First-principles data

Q: What does PBEsol give for PdIr3SiGe3 (space group Pm, #6)?
A: The cell volume per atom is 15 Å3/atom.